Formula, Case, Functional, Remark, Density of atomic contacts across the interface between film-side O and electrode-side Re [per nm²], Minimum O(film)–Re(electrode) interatomic distance d_min [Å], ⟨d⟩ of O(film)–Re(electrode) contacts [Å], Density of atomic contacts across the interface between film-side Zr and electrode-side Re [per nm²], Minimum Zr(film)–Re(electrode) interatomic distance d_min [Å], ⟨d⟩ of Zr(film)–Re(electrode) contacts [Å]
a shorted capacitor of polar (Pca21) ZrO2 (111) between Re(0001) electrodes, "6 cation planes thick, hcp Re strained to fit the film, abrupt single-domain model, polarization counted from cubic fluorite, at the interface that the polarization points away from", r²SCAN+rVV10, not checked against measurements, 10.9, 2.03, 2.24, 30.6, 3.04, 3.43